Simulation summary

At the r²SCAN+SOC level, Cd incorporated on the Ga sublattice (CdGa) in La2Ag3GaAl4 [P-4m2] (site fraction 1/4) shows a density of states within about 0.4 eV of the Fermi level of 0.450 states/eV per atom. At the HSE06 hybrid DFT level, N substituting for B in YRh4B4 [P42/nmc] (1 in 16) shows a density of states within about 0.4 eV of the Fermi level of 0.271 states/eV per atom.